Simulation summary

* orthorhombic MnTeO3 (space group Pnma), temperature: 300, mass of: Te, mass: 79.0: Boltzmann equation in r²SCAN+U, with Te's mass set to 79 (remark: without scattering by spins) lattice thermal conductivity along b at 300 K by the Boltzmann equation in r2SCAN+U, with one element's mass changed 2.83 W/(m K), lattice thermal conductivity along c at 300 K by the Boltzmann equation in r2SCAN+U, with one element's mass changed 2.29 W/(m K)
* monoclinic KBiO2 (space group C2/c): r2SCAN shear modulus 19 GPa, Young's modulus 49 GPa